{"compound": "zinc-blende GaP", "space_group": "F-43m", "system": "La on Ga's site", "method": "DD-RSH-CAM", "remark": "this charge state isn't settled", "nearest-neighbour La–P distance, charge state +2 [Å]": 2.75, "magnitude of the La displacement from its lattice site for defect charge +2 [Å]": 1.09, "nearest-neighbour La–P distance, charge state +1 [Å]": 2.71, "magnitude of the La displacement from its lattice site for defect charge +1 [Å]": 0.88, "nearest-neighbour La–P distance, charge state 0 [Å]": 2.66, "magnitude of the La displacement from its lattice site for defect charge 0 [Å]": 0.97}